DFT results

Compound; Symmetry; Theory; Result
MoP; P-6m2; r2SCAN meta-GGA; total magnetic moment per atom 0.0 μ_B/atom
PtAl7F24; C2/m, #12; r2SCAN0; formation energy with respect to competing phases 45 meV per atom
Ba3SrO4; Pm-3m; r2SCAN meta-GGA; computed energy band gap 2.5 eV
MnRu2Ga3; P-3m1; r2SCAN meta-GGA; "density 9.46 g/cm3; formation energy with respect to competing phases 40 meV per atom; cohesive energy (E_coh) 4.40 eV atom⁻¹; N(E_F) 0.28 per eV per atom"